Compound; Symmetry; System; Theory; Defect formation energy ΔHD,q (q = +1, EF = EV) [eV]; Defect formation energy ΔHD,q (q = 0, EF = EV) [eV]; Defect formation energy ΔHD,q (q = -1, EF = EV) [eV]
Ge1 H3 K1; P2₁/m; potassium self-interstitial (Kᵢ), in equilibrium with the host's decomposition products; r2SCAN with HSE06 band edges; -0.59; 2.34; 5.75